When a neutral S atom on Si's site in H-covered Si(001)-2×1, strained by −1.5% in its plane (2.29 nm² cell) is calculated with RPBE//r²SCAN+rVV10 (remark: r2SCAN+rVV10 missed its lab check; the dopant has lost some of that site's bonds), the segregation energy from the ninth atomic layer to the second atomic layer (negative if favourable) is -0.14 eV.

We ran r²SCAN+rVV10 on a neutral Ga atom on Si's site in clean Si(001)-2×1 with −1.5% in-plane biaxial strain (2.29 nm² cell) (remark: this method missed its lab check; includes a rearrangement of the surface; may include the trapping of the dopant's carrier) and found that its segregation energy from the ninth atomic layer to the second atomic layer (negative if favourable) is -0.56 eV.

We ran rev-vdW-DF2//r²SCAN+rVV10 on a neutral In atom on Si's site in clean Si(001)-2×1, with its top layer of As (2.36 nm² cell) (remark: r2SCAN+rVV10 missed its lab check) and found that its segregation energy from the ninth atomic layer to the second atomic layer (negative if favourable) is -0.79 eV, its segregation energy from the ninth atomic layer to the third atomic layer (between the dimer rows) (negative if favourable) is -0.54 eV, its segregation energy from the ninth atomic layer to the fourth atomic layer (between the dimer rows) (negative if favourable) is -0.31 eV, its segregation energy from the ninth atomic layer to the fourth atomic layer (under a dimer row) (negative if favourable) is 0.27 eV and its segregation energy from the ninth atomic layer to the sixth atomic layer (negative if favourable) is -0.03 eV.

When a neutral B atom on Ge's site in clean Ge(001)-2×1 with −3.0% in-plane biaxial strain (1.20 nm² cell) is calculated with r²SCAN+rVV10 (remark: this method missed its lab check; includes a rearrangement of the surface), the segregation energy from the ninth atomic layer to the second atomic layer (negative if favourable) is 0.07 eV.

We ran r²SCAN+rVV10 on a neutral Al atom on Si's site in clean Si(001)-2×1 with −3.0% in-plane biaxial strain (2.22 nm² cell) (remark: this method missed its lab check; includes a rearrangement of the surface; may include the trapping of the dopant's carrier) and found that its segregation energy from the ninth atomic layer to the second atomic layer (negative if favourable) is -0.64 eV, its segregation energy from the ninth atomic layer to the third atomic layer (under a dimer row) (negative if favourable) is -0.76 eV and its segregation energy from the ninth atomic layer to the fourth atomic layer (under a dimer row) (negative if favourable) is -0.21 eV.